crystal; method; remark; Cl–Si distance in the transition state, breaking bond [Å]; ν‡ (magnitude of the imaginary frequency, fixed slab) [1/cm]; Bader charge on the adsorbate in the transition state (net) [e]; ZPE correction to Ea,fwd [eV]
the reaction SiClI2* → SiI2* + Cl* on Si-terminated hexagonal MoSi2(10-11); rev-vdW-DF2; the surface itself rearranges; 2.77; 103; -0.62; -0.02
surface reaction SiHCl2_ads → SiHCl_ads + Cl_ads on single-crystal Ir(111); rev-vdW-DF2; -; 2.48; 80; 0.47; -0.02
SiBrCl2(ads) → SiBrCl(ads) + Cl(ads) on Si-terminated Mo3Si(110); rev-vdW-DF2; -; 3.09; 85; -0.64; -0.02
dissociation of adsorbed SiClI2 into adsorbed SiI2 and an adsorbed Cl atom on Ni-terminated δ-Ni2Si(100) (axes b < a < c); rev-vdW-DF2; the barrier may be far too high, as the path may not begin at the reactant's lowest pose; 2.88; 75; -0.16; -0.01
SiBrCl* → SiBr* + Cl* on Si-terminated HfSi(210) (b < c < a); rev-vdW-DF2; -; 2.94; 68; -0.90; -0.01
cyclo[CH(SiCl)CHCHCHCH]* → cyclo[CH(Si)CHCHCHCH]* + Cl* on Ru/Si-terminated CsCl-type RuSi(110); rev-vdW-DF2; -; 2.91; 69; -0.44; -0.02
reaction SiHCl2* → SiHCl* + Cl* on Si-terminated ZrSi2(021) (axes c < a < b); rev-vdW-DF2; -; 2.69; 68; -0.77; -0.03
the reaction SiCl2I2* → SiClI2* + Cl* on Si-terminated MnP-type RhSi(011) (axes b < a < c); rev-vdW-DF2; "a reactant or product has no intact minimum; further bonds break past the saddle"; 2.14; 53; -0.22; -0.02
SiBr2Cl(ads) → SiBr2(ads) + Cl(ads) on Si-terminated Mo5Si3(110); rev-vdW-DF2; further bonds break past the saddle; 3.07; 50; -0.89; -0.03
the reaction SiClI* → SiI* + Cl* on Si-terminated IrSi(011) (axes b < a < c); rev-vdW-DF2; -; 3.60; 121; 0.20; -0.01
SiHCl3* → SiHCl2* + Cl* on Ni/Si-terminated NiSi(111); rev-vdW-DF2; a lower path, on which other bonds change too, may exist; 2.31; 204; -0.25; -0.06
decomposition of SiCl2I2* into SiClI2* and Cl* over Si/Ti-terminated TiSi2(131) in the C54 phase (lattice constants ordered a < b < c); rev-vdW-DF2; it probably has a faster way to split; 2.66; 72; -1.09; -0.01